| Crystal | Symmetry | System | Functional | E(lowest unoccupied d) − E_CBM (G₀W₀/HSE06) [eV] |
|---|---|---|---|---|
| MgNi2O4 | I4_1/amd | start: HSE06 | spin-polarised G0W0@HSE06 | 0.00 |